Compound, Space group, Functional, Hole mass (harmonic mean over directions) [m_e]
rhombohedral Sn2La3BiPb2O12, R3, r²SCAN, 1.787